Computed values

## rhombohedral Cu$_{3}$NbS$_{3}$Se [R3m, rhombohedral]
r2SCAN results
calculated density: 4.510 g/cm^3
mean NN distance: 2.335 Å
unit-cell parameter a: 7.885 Å
lattice parameter c: 9.410 Å
average distance from the Nb site to its 4 nearest neighbors: 2.344 Å

## monoclinic Co-Ir-Pt compound CoIr$_{3}$Pt$_{8}$ [C2/m, monoclinic]
PBEsol results
calculated density: 21.00 g/cm^3
mean NN distance: 2.702 Å
unit-cell parameter a: 9.074 Å
b-axis lattice constant: 8.220 Å
lattice parameter c: 4.730 Å
lattice parameter β (conventional cell): 100.2 °

## orthorhombic CdAl$_{2}$Se$_{4}$ (cadmium aluminum selenide) [Cccm, orthorhombic]
HSE06 results
calculated density: 4.714 g/cm^3
mean NN distance: 2.490 Å
unit-cell parameter a: 6.244 Å
b-axis lattice constant: 10.55 Å
lattice parameter c: 10.31 Å
average distance from the Cd site to its 8 nearest neighbors: 3.108 Å
experiment: CdAl2Se4 (defect chalcopyrite, I-4): density 4.54 g/cm³

## trigonal In$_{2}$Ga$_{2}$P$_{3}$As [P3m1, trigonal]
r2SCAN results
calculated density: 4.721 g/cm^3
mean NN distance: 2.426 Å
unit-cell parameter a: 4.042 Å
lattice parameter c: 13.35 Å
average distance from the P site to its 4 nearest neighbors: 2.476 Å

## tetragonal Ag-Sn compound AgSn$_{2}$ [I4/mcm, tetragonal]
PBEsol results
calculated density: 8.328 g/cm^3
mean NN distance: 2.944 Å
unit-cell parameter a: 6.932 Å
lattice parameter c: 5.731 Å
average distance from the Sn site to its 15 nearest neighbors: 3.399 Å

## tetragonal Ta-Au-Zn compound Ta$_{2}$AuZn [P4/mmm, tetragonal]
r2SCAN results
calculated density: 15.74 g/cm^3
mean NN distance: 2.800 Å
unit-cell parameter a: 2.849 Å
lattice parameter c: 8.112 Å
average distance from the Zn site to its 12 nearest neighbors: 2.805 Å

## tetragonal strontium platinum tin silicide (SrPtSn$_{2}$Si) [I4mm, tetragonal]
PBEsol results
calculated density: 7.934 g/cm^3
mean NN distance: 2.681 Å
unit-cell parameter a: 4.640 Å
lattice parameter c: 10.66 Å
average distance from the Sr site to its 17 nearest neighbors: 3.535 Å

## trigonal titanium molybdenum nitride (TiMo$_{3}$N$_{4}$) [P$\bar{3}$m1, trigonal]
r2SCAN results
calculated density: 8.223 g/cm^3
mean NN distance: 2.153 Å
unit-cell parameter a: 2.850 Å
lattice parameter c: 11.25 Å
average distance from the Ti site to its 6 nearest neighbors: 2.158 Å

## monoclinic AlGaSb$_{2}$O$_{8}$ [P2, monoclinic]
r2SCAN results
calculated density: 6.303 g/cm^3
mean NN distance: 1.932 Å
unit-cell parameter a: 4.502 Å
b-axis lattice constant: 5.505 Å
lattice parameter c: 4.978 Å
lattice parameter β (conventional cell): 90.23 °

## monoclinic Sb$_{3}$AlNAs$_{3}$ [Cm, monoclinic]
PBEsol results
calculated density: 5.454 g/cm^3
mean NN distance: 2.350 Å
unit-cell parameter a: 15.40 Å
b-axis lattice constant: 3.860 Å
lattice parameter c: 6.463 Å
lattice parameter β (conventional cell): 90.59 °

## tetragonal Hf-Mn-Ga compound HfMnGa [I4mm, tetragonal]
PBEsol results
calculated density: 11.15 g/cm^3
mean NN distance: 2.623 Å
unit-cell parameter a: 3.198 Å
lattice parameter c: 8.827 Å
average distance from the Hf site to its 14 nearest neighbors: 2.894 Å

## monoclinic P$_{4}$Se$_{4}$Br$_{3}$Cl [Cm, monoclinic]
r2SCAN+D3(BJ) results
calculated density: 3.900 g/cm^3
mean NN distance: 2.353 Å
unit-cell parameter a: 26.54 Å
b-axis lattice constant: 3.534 Å
lattice parameter c: 6.669 Å
lattice parameter β (conventional cell): 103.3 °

## Ti6SeO5 [P-62m]
r2SCAN results
calculated density: 5.675 g/cm^3
mean NN distance: 2.197 Å
unit-cell parameter a: 5.082 Å
lattice parameter c: 5.838 Å
O–neighbour distance averaged over the 6 closest atoms: 2.213 Å
Se–neighbour distance averaged over the 6 closest atoms: 2.365 Å

## tetragonal Hf-Ta-Ru compound Hf$_{2}$TaRu [P4/mmm, tetragonal]
r2SCAN results
calculated density: 14.40 g/cm^3
mean NN distance: 2.841 Å
unit-cell parameter a: 3.224 Å
lattice parameter c: 7.092 Å
average distance from the Ta site to its 8 nearest neighbors: 2.990 Å

## orthorhombic Mn-Co-In-Ga compound MnCo$_{4}$InGa$_{2}$ [Pmmm, orthorhombic]
PBEsol results
calculated density: 9.286 g/cm^3
mean NN distance: 2.439 Å
unit-cell parameter a: 2.945 Å
b-axis lattice constant: 4.076 Å
lattice parameter c: 8.118 Å
average distance from the Ga site to its 14 nearest neighbors: 2.678 Å

## Ca2ClFAt2 [P-4m2]
HSE06+D3 results
calculated density: 5.192 g/cm^3
mean NN distance: 2.902 Å
F–neighbour distance averaged over the 4 closest atoms: 2.637 Å
Cl–neighbour distance averaged over the 4 closest atoms: 2.637 Å